* SrVHTeO₆ (No. 14), (101̄) surface, outermost layer O, subsurface O (out of VO), Sr (out of SrO), O (out of SrO), Te, V (out of VO), HO and O, from the bulk band edges: DFT (r2SCAN) ionisation energy 6.4 eV
* MgHfN₂ (No. 166), (101̄7) surface, outermost layer half a plane of Mg, subsurface N, from the bulk band edges: hybrid DFT (HSE06) ionisation energy 4.2 eV
* LaY3S6 (P21/m), (30-1) surface, ending in S over 2 S, from the bulk band edges: DFT (r2SCAN) ionisation energy 6.3 eV
* CoCrO4 (Cmcm), (112) surface, ending in O over O, from the bulk band edges: r2SCAN+U ionisation energy 7.6 eV
* MnSn₅Se₆ (No. 12), (131) surface, outermost layer Se, subsurface MnSn₅Se₄, from the bulk band edges: r2SCAN+rVV10 ionisation energy 4.2 eV
* SrTaF₇ (No. 11), (101̄) surface, outermost layer F, subsurface 2 F, F, Ta, Sr and 2 F, from the bulk band edges: hybrid DFT (HSE06) ionisation energy 11.1 eV
* Sb₂S₃ (No. 12), (001) surface, outermost layer S, subsurface S and Sb, from the bulk band edges: r2SCAN+rVV10 ionisation energy 6.1 eV
* In₇Se₁₀ (No. 155), (112̄0) surface, outermost layer Se, subsurface 2 Se, from the bulk band edges: r2SCAN+rVV10 ionisation energy 6.0 eV
* Na3GaB4O9 (P21/m), (001) surface, ending in GaO over 2 O, from the bulk band edges: hybrid DFT (HSE06) ionisation energy 7.7 eV
* Sr₂Mn₃(HPO₄)₂(PO₄)₂ (No. 14), (101̄) surface, outermost layer O, subsurface O and Sr, from the bulk band edges: hybrid DFT (HSE06) ionisation energy 7.3 eV
* RbMgCl₃ (No. 194), (101̄0) surface, outermost layer Rb₂Cl₂, subsurface 2 Cl, from the bulk band edges: hybrid DFT (HSE06) ionisation energy 7.2 eV
* Ag₃InAl₂Se₆ (No. 82), (103) surface, outermost layer 2 Se, subsurface Se and 3 Al, from the bulk band edges: r2SCAN+rVV10 ionisation energy 6.0 eV
* YSc₃O₆ (No. 206), (201) surface, outermost layer O, subsurface ScO, Sc and 4 O, from the bulk band edges: DFT (r2SCAN) ionisation energy 5.6 eV
* C16H14FeN6S4 (P-1), (10-1) surface, ending in S over S (out of CS), C (out of CS), H, C and H3N, from the bulk band edges: hybrid DFT (HSE06) ionisation energy 6.4 eV
* Tl2Zn(SO4)2·6H2O (P21/c), (010) surface, ending in O over H, from the bulk band edges: DFT (r2SCAN) ionisation energy 6.8 eV
* Bi₆MgNb₃O₁₈ (No. 1), (001) surface, outermost layer 2 O, subsurface 2 Bi, from the bulk band edges: hybrid DFT (HSE06) ionisation energy 5.7 eV
* BaLaBi₂S₆ (No. 14), (011) surface, outermost layer S, subsurface S and Bi, from the bulk band edges: r2SCAN+rVV10 ionisation energy 4.5 eV
* Sr₆Ni₅O₁₅ (No. 155), (112̄0) surface, outermost layer 3 Sr, subsurface 3 O, from the bulk band edges: r2SCAN+U ionisation energy 3.9 eV
* EuCuTeF (No. 129), (100) surface, outermost layer EuCuTeF, subsurface EuCuTeF, from the bulk band edges: DFT (r2SCAN) ionisation energy 2.8 eV
* SrCu(OH)₄·H₂O (No. 13), (101̄) surface, outermost layer H, subsurface half a plane of O and Cu, from the bulk band edges: DFT (r2SCAN) ionisation energy 5.0 eV
* Sr₂MgRhO₆ (No. 87), (101) surface, outermost layer half a plane of Mg, subsurface O, from the bulk band edges: DFT (r2SCAN) ionisation energy 4.5 eV
* BaSi₇N₁₀ (No. 7), (101̄) surface, outermost layer half a plane of Si, subsurface N, from the bulk band edges: DFT (r2SCAN) ionisation energy 6.5 eV
* Sr₃W₂O₉ (No. 15), (102̄) surface, outermost layer O, subsurface O, from the bulk band edges: DFT (r2SCAN) ionisation energy 7.0 eV
* Cu₂MgSiSe₂S₂ (No. 42), (113) surface, outermost layer Se, subsurface Si, from the bulk band edges: DFT (r2SCAN) ionisation energy 5.4 eV